Q: What does HISS give for O on F's site in CaF2 in Fm-3m (net spin 1 μB at charge 0 and 0 μB at charge -1) (remark: such values missed their lab check)?
A: The E_em^vert (e⁻ capture, initial q = 0) is 3.35 eV, the optical ionization energy (vertical) for electron detrapping from charge -1 is 7.40 eV, the vertical photoluminescence energy for hole capture at charge -1 is 3.20 eV and the vertical photoionisation energy for hole release from charge state 0 is 7.24 eV.

Task: estimate the PBE0-D3(BJ)//ωB97X-D3(BJ) result for gas-phase protolytic ligand exchange between Ta(CH₃)₃Cl₂ and CH₃C(O)OH forming Ta(CH₃C(O)O)(CH₃)₂Cl₂ and CH₄ (remark: the same calculation in ωB97M-V missed its lab check on activation energies).
Answer: enthalpy of activation at 298 K (singlet pathway, from separated reactants) -3.4 kJ mol⁻¹

Task: estimate the HISS result for N on O's site next to a vacancy of Ga in β-Ga2O3 in C2/m (on the Ga site with 4 O neighbours at a mean 1.84 Å and the O site with 3 Ga neighbours at a mean 1.91 Å, net spin 1 μB at charge +3 and 0 μB at charge +2, in a metastable form at charge +2) (remark: one charge is never the lowest (negative U); the same atoms are lower as another defect; it has rearranged away from the named sites; such values missed their lab check).
Answer: E(q = +3, R_eq of q = +2) − E(q = +3, R_eq of q = +3) 2.03 eV, Huang–Rhys factor in charge state +3, starting from the geometry of charge state +2 47, effective phonon energy at charge +3, +3/+2 configuration coordinate 40 meV, E(q = +2, R_eq of q = +3) − E(q = +2, R_eq of q = +2) 2.18 eV, Huang–Rhys factor in charge state +2, starting from the geometry of charge state +3 42 and effective phonon energy at charge +2, +3/+2 configuration coordinate 49 meV

Q: What does r2SCAN ΔSCF on r2SCAN+rVV10 geometries give for an N atom (in H3N2; bonded to H and N, and to Pd of the surface) of the adsorbed product of the step N2H4 → NHNH2* + H* (N2H4 dissociates at a bond to H) on bare Pd(111) (coverage 0.95 per nm²) (remark: not checked against measurements; the product may have lower forms)?
A: The N 1s binding energy shift with respect to N bound to 2 H and another N in gaseous N₂H₄ (adsorbate-free surface's work function added) is -2.65 eV, the initial-state contribution to the N 1s core-level shift relative to N bonded to 2 H and N in gas-phase N₂H₄ (work function of the adsorbate-free surface added) is 2.12 eV and the core-hole relaxation part of the work-function-corrected ΔE_B(N 1s) w.r.t. N attached to 2 H and N in gas-phase N₂H₄ (adsorbate-free surface's φ added) is -4.77 eV.

Task: estimate the r2SCAN+rVV10 result for hydroxylated monoclinic ZrO₂ (001) surface with 7.5 bridging OH/nm², after uptake of 3.7 HF/nm² (1.07 nm² supercell).
Answer: HOMO level of the slab's upper half relative to vacuum -7.53 eV and CBM of the slab's upper half vs. vacuum -3.11 eV

Q: What does r2SCAN + one-dimensional multiphonon theory with HSE06 coupling give for Zn on Ga's site next to a vacancy of As in zinc-blende GaAs in F-43m (net spin 0 μB at charge +2 and 1 μB at charge +1) (remark: one charge is never the lowest (negative U); such values missed their lab check badly, and real capture can be far faster)?
A: The direct nonradiative multiphonon hole capture cross section at T = 300 K, initial charge state +1 is 1.2e-16 cm².

Q: What does r2SCAN with HSE06 band edges give for substitutional Cr on the Pb site (Cr_Pb) in ordered PbZr₀.₅Ti₀.₅O₃ in No. 160 (substitutional 3a site bonded to 9 O, mean bond length at the site 2.77 Å, chemical-potential limit that minimises the formation energy, μ_Cr − μ_Cr(elemental) = -2.4 eV, μ_Pb − μ_Pb(elemental) = 0 eV) (remark: a lower state may be missing; not checked against measurements)?
A: The E_f(q = -4, E_F = E_VBM) is 17.58 eV and the formation energy for E_F in the middle of the band gap is 1.93 eV.

Q: What does G0W0@ωB97X-D3(BJ)//ωB97X-D3(BJ) give for gaseous Zr(NMe2)(OH) (name: (dimethylamido)(hydroxo)zirconium) (remark: not checked against measurements; a ground state's spin is unsure; spin-contaminated)?
A: The IE of occupied level 7, numbered from the top with degenerate levels merged is 13.4 eV, the IE of occupied level 8, numbered from the top with degenerate levels merged is 14.1 eV, the IE of occupied level 9, numbered from the top with degenerate levels merged is 15.3 eV, the IE of occupied level 10, numbered from the top with degenerate levels merged is 15.7 eV, the IE of occupied level 11, numbered from the top with degenerate levels merged is 15.8 eV and the IE of occupied level 12, numbered from the top with degenerate levels merged is 16.5 eV.

Task: estimate the transition-state theory on r2SCAN+rVV10 result for the reaction Ge-H* + Si2Cl6 → Ge-Si(SiCl3)Cl2* + HCl (ligand exchange on a hydrogen-ended surface; SiCl3 = trichlorosilyl) on Ge(111), with one H on each top Ge atom (1.25 nm² cell) (remark: not checked against measurements).
Answer: log10(rate/s⁻¹) per free site from the gas at 1 Torr, 100 °C -23.0, log10(rate/s⁻¹) per free site from the gas at 1 Torr, 200 °C -18.0, log10(rate/s⁻¹) per free site from the gas at 1 Torr, 300 °C -14.7, log10(rate/s⁻¹) per free site from the gas at 1 Torr, 400 °C -12.3, base-10 logarithm of the rate constant (s⁻¹) at 100 °C, with the adsorbed state as the initial state -14.3 and base-10 logarithm of the rate constant (s⁻¹) at 200 °C, with the adsorbed state as the initial state -8.6

Q: What does HSE06 give for As on O's site in HfZrO4 in P-1 (an ordered alloy, on the 2i site with 1 Hf + 2 Zr + 1 O neighbours at a mean 2.20 Å) (remark: an unsure finite-size correction; the host's gap may be too narrow; not checked against measurements)?
A: The (7+/5+) charge transition level above the VBM is 1.17 eV and the (7+/5+) charge transition level below the CBM is 4.28 eV.

Q: What does PBEsol ΔSCF on r2SCAN+rVV10 geometries give for an N atom (in C6H18N3Zr; bonded to 2 C and Zr; accepting an H bond from N; one of 3 alike) of the adsorbed product of the step N-H* + Zr(NMe2)4 → N-Zr(NMe2)3* + HNMe2 on TiN(111), with a full layer of NH in the places of the next N (coverage 1.08 per nm²) (remark: not checked against measurements; an idealized termination; the product may have lower forms; the hole is probably overscreened in this small cell)?
A: The N 1s binding energy plus the adsorbate-free surface's work function, minus the 1s binding energy of N bonded to 2 C and Zr in gas-phase Zr(NMe2)4 is -2.34 eV.

Q: What does rev-vdW-DF2 give for the band of the antisymmetric C-H stretch of CH3 bonded to O (4 modes per cell) at the reacting site after the step O-Hf(OMe)3* + H2O → O-Hf(OH)(OMe)2* + MeOH (earlier: Hf(OMe)4 monomer binds at O-H and loses OMe as MeOH) on hydroxylated (101) face of α-cristobalite SiO₂ with 4.9 OH nm⁻² present as single silanols (1.6 nm² surface cell) (remark: the product may have lower forms)?
A: The average length of the bonds undergoing the stretching vibration is 1.104 Å.

Q: What does PBEsol on HSE06 geometries give for interstitial H (charge +1; 0.2 Å into the monoclinic HfO2 from the interface; nearest its centre are H at 0.0 Å, O at 1.0 Å and O at 1.9 Å) in a stack of interface model of monoclinic HfO₂(001) on a-SiO₂ (remark: atoms' shifts narrowly missed their lab check; one small model of the interface)?
A: The O 1s ΔBE due to the defect (initial state, single atom, r = 1.0 Å from the defect centre) is 1.42 eV, the O 1s ΔBE due to the defect (initial state, single atom, r = 1.9 Å from the defect centre) is 0.54 eV, the O 1s ΔBE due to the defect (initial state, single atom, r = 2.4 Å from the defect centre) is 0.29 eV, the Hf 4f ΔBE due to the defect (initial state, single atom, r = 2.6 Å from the defect centre) is 0.67 eV, the Hf 4f ΔBE due to the defect (initial state, single atom, r = 2.7 Å from the defect centre) is 0.72 eV and the O 1s ΔBE due to the defect (initial state, single atom, r = 2.8 Å from the defect centre) is 0.32 eV.

Task: estimate the HSE06 result for substitutional As on the N site (As_N) in w-aluminium nitride (spin-polarized, total moment 1 μB at charge state +1 and 0 μB at charge state 0).
Answer: (1+/0) charge transition level above the VBM 1.24 eV and (1+/0) charge transition level below the CBM 4.35 eV

Q: What does r2SCAN on HSE06 geometries give for a pair made of substitutional Mg on the Al site and substitutional Ga on the Al site (Mg_Al–Ga_Al) in θ-aluminum(III) oxide (charge 0, spin 1/2, on the Al site with 4 O at a mean 1.77 Å and the Al site with 6 O at a mean 1.93 Å, about C1 symmetry, nucleus: Mg with 6 O at 1.96 to 2.13 Å, part of the defect, 2.13 Å from the atom with the most spin) (remark: HSE06, which gave the structure, may spread the hole too far; the isotropic part lacks core polarization)?
A: The A_iso(²⁵Mg) is 1.66 MHz and the ²⁵Mg axial hyperfine parameter b (A∥ = a + 2b) is -0.14 MHz.

Q: What does rev-vdW-DF2 give for SiH₂I adsorbed on the CH₃-precovered, Si-terminated C54-TiSi₂(111) surface (10.3 CH₃/nm²) (supercell area of 1.36 nm²) (remark: the surface itself rearranges; the layer has a lower arrangement that the search missed; may include a further rebuilding of the surface)?
A: The shortest Si_ads–Si_surf distance is 2.50 Å, the longest silicon-hydrogen bond length in the adsorbate is 1.50 Å and the r(Si–I) within the adsorbate is 2.53 Å.

Task: estimate the HSE06-D3(BJ) on r2SCAN+rVV10 geometries result for a bilayer of GaSe-type Ga2SeTe (Te-Ga-Ga-Se from the bottom) on SnSe2 in AbC BaaB stacking (stacking written from the bottom layer up, anion sites capitalized, lattice mismatch fully accommodated by strain) (remark: not checked against measurements; sensitive to the layer spacing, which this method didn't relax).
Answer: energy relative to AbC AccA stacking 22.41 meV per unit cell

Task: estimate the G0W0@ωB97X-D3(BJ)//ωB97X-D3(BJ) result for gaseous BCl(NEt2) (name: chloro(diethylamido)boron) (remark: not checked against measurements).
Answer: IE of occupied level 19, numbered from the top with degenerate levels merged 24.8 eV, IE of occupied level 20, numbered from the top with degenerate levels merged 25.2 eV and IE of occupied level 21, numbered from the top with degenerate levels merged 28.6 eV

Task: estimate the transition-state theory with Eckart tunneling on PBE0-D3(BJ)//ωB97X-D3(BJ) result for the gas-phase ligand exchange Ir(acac)(cod) + Al(CH3)2Cl → Ir(cod)Cl + Al(acac)(CH3)2 (acac: acetylacetonate, cod: 1,5-cyclooctadiene) (remark: not checked against measurements; in ωB97M-V at 300 °C it's limited by collisions, so only an upper bound; one step's saddle wasn't found in DFT; overstated, as the saddle lies below the reactants; the pair may be trapped as a complex).
Answer: log₁₀ of the rate coefficient in cm³ molecule⁻¹ s⁻¹ at 100 °C in the high-pressure limit -9.6, log₁₀ of the rate coefficient in cm³ molecule⁻¹ s⁻¹ at 200 °C in the high-pressure limit -9.6, log₁₀ of the rate coefficient in cm³ molecule⁻¹ s⁻¹ at 300 °C in the high-pressure limit -9.8 and log₁₀ of the rate coefficient in cm³ molecule⁻¹ s⁻¹ at 400 °C in the high-pressure limit -10.5

Q: What does LAK on r2SCAN geometries give for an O atom (bonded to 3 Ga and 1 Zn at 1.96 to 2.06 Å) in a-GaZnO (Ga:Zn = 5:1) (no defects, quench #4) (remark: such values missed their lab check; a learned potential made the glass)?
A: The ¹⁷O QCC (C_Q) is -2.66 MHz.

Task: estimate the r²SCAN result for a Ga atom (bonded to 5 O; to 4 O without the defect; 3.15 Å from the defect) at an O vacancy holding one H (charge -1; as H on metal; the missing O was bonded to 1 In and 3 Ga; nearest metals Ga at 1.8 Å, Ga at 2.0 Å, In at 2.5 Å, Ga at 2.5 Å and Ga at 3.1 Å) in amorphous mixed oxide of indium, gallium and zinc in the atomic proportions 1:4:1 (remark: not checked against measurements; a learned potential made the glass; metals trap two of the electrons, and in HSE06 such forms are almost never as stable as charge +1; without the cell's charged background, about 0.2 eV higher per unit of positive charge; with the core hole its sign may differ).
Answer: initial-state chemical shift of the Ga 1s binding energy from its mean in the defect-free film -0.27 eV and initial-state ΔBE(Ga 1s) vs. the same atom without the defect -0.15 eV

Task: estimate the LAK on r2SCAN geometries result for a Zn atom (bonded to 4 O at 1.94 to 2.11 Å) in a-GaZnO (Ga:Zn = 1:5) (no defects, quench #6) (remark: such values missed their lab check; a learned potential made the glass).
Answer: ⁶⁷Zn quadrupolar coupling constant C_Q -19.1 MHz

Task: estimate the rev-vdW-DF2//r2SCAN+rVV10 result for the reaction AsH2* → AsH* + H* (decomposition of an adsorbed fragment; the group's H moves to a surface Si atom that is two bonds from its site, and its As atom bonds to a surface Ge atom that is two bonds from its site) at the two atoms of one dimer (Si-AsH2 and Si-H) on otherwise clean pseudomorphic Si₀.₅Ge₀.₅(001)-2×1 on Si (−2.0% in-plane strain) (2.36 nm² supercell) (remark: r2SCAN+rVV10 missed its lab check on barriers; a state with two lone dangling bonds may have a lower, spin-polarized form; its electronic state is in doubt; one random arrangement of the alloy; the reference surface relaxed to a lower form).
Answer: barrier for the reverse reaction 0.46 eV

Task: estimate the r2SCAN ΔSCF on r2SCAN+rVV10 geometries result for a surface Co atom (bonded to 9 Co, and to Cl and Hf of the adsorbate; 0.1 Å above the adsorbate-free surface's top heavy atom; one of 2 alike) beside intact adsorbed HfCp2Cl2 on bare Co(0001) slab (surface coverage 1.19 nm⁻²) (remark: its lab check passed, but had no case like this; about the mean of a spin-split line).
Answer: E_B(Co 2p3/2) − E_B(substrate Co 2p3/2) -0.13 eV, initial-state contribution to the Co 2p3/2 core-level shift relative to the substrate peak -0.16 eV and final-state contribution to the Co 2p3/2 core-level shift relative to the substrate peak 0.03 eV

Q: What does harmonic transition-state theory on optB88-vdW//rev-vdW-DF2 give for Si₂H₆* → SiH₃SiH₂* + H* on Mo(110) already carrying 3.6 × 10¹⁴ Br adatoms/cm² (supercell area of 1.12 nm²) (remark: the same calculation in rev-vdW-DF2 missed its lab check on clean surfaces' barriers; an adsorbate has partly split; it may split as it lands; may be too fast, as any rise to the separated fragments isn't counted; a reactant or product has no intact minimum; further bonds break past the saddle)?
A: The lg(k_fwd/s⁻¹) at 200 °C is 13.0, the lg(k_fwd/s⁻¹) at 300 °C is 13.0 and the lg(k_fwd/s⁻¹) at 400 °C is 13.1.

Q: What does PBEsol on r2SCAN geometries give for Cr diffusing by the vacancy mechanism in Au (gold) in No. 225 (Au-site substitutional–vacancy pair, vacancy also on the Au site) (remark: the same calculation in r2SCAN missed its lab check on differences between solutes)?
A: The Q with thermal equilibrium vacancies is 1.68 eV and the activation energy for diffusion with a frozen-in vacancy concentration is 1.02 eV.

Q: What does LAK on r2SCAN geometries give for a Ga atom (bonded to 4 O at 1.80 to 1.89 Å) in a-InGaO (In:Ga = 3:1) (no defects, quench #5) (remark: such values missed their lab check; a learned potential made the glass)?
A: The ⁷¹Ga NMR quadrupolar coupling parameter C_Q is 21.7 MHz.

Q: What does HSE06 give for nitrogen on the oxygen site near the interface of a-Al₂O₃ on a-InGaZnO₄ (site with 2 In and 2 Zn neighbors in amorphous InGaZnO₄, 1.8 Å away from interface 2) (remark: one site in one model; the glass itself may hold the carrier; includes a wider rearrangement of the stack; not converged with the cell's size; an unsure charge correction; this method missed its lab check; includes rebonding)?
A: The vertical transition level relative to the a-InGaZnO₄ valence band maximum, q = +4 → +5 is 0.37 eV, the lattice relaxation energy following the vertical +4 → +5 transition is 1.53 eV and the ΔQ (+5/+4) is 9.3 amu^½ Å.

Q: What does PW6B95-D3(BJ)//ωB97X-D3(BJ) give for the gas-phase insertion reaction of SiHCl with GaF₃ giving Ga(SiHClF)F₂?
A: The H(products) − H(reactants) at 298 K is -278.0 kJ mol⁻¹.

Task: estimate the PBEsol ΔSCF on r2SCAN+rVV10 geometries result for a C atom (bonded to 2 H and 2 C) of intact adsorbed Si(nPr)(OMe)3 on Ru(0001)-(2×2) with 0.25 ML of O in hcp sites (surface coverage 0.57 nm⁻²) (remark: its lab check passed, but had no case like this).
Answer: C 1s core-level binding energy relative to E_F (calibrated against one experimental peak) 284.56 eV

Q: What does ωB97M-V//ωB97X-D3(BJ) give for the gas-phase conversion of Ti(CH₃)Cl₃ to Ti(SiCl₃)(CH₃)Cl₂ via silylation by SiHCl₃ with release of HCl (remark: not checked against measurements)?
A: The enthalpy of activation at 298 K (singlet pathway, from separated reactants) is 196.8 kJ mol⁻¹.

Task: estimate the RPBE//rev-vdW-DF2 result for Al(CH₃)₂BrCl(ads) → Al(CH₃)BrCl(ads) + CH₃(ads) on Al-terminated ZrAl3-type ZrAl₃(110) (remark: this method puts whole depositions too far uphill).
Answer: surface reaction energy ΔE, each adsorbate in its own cell -0.31 eV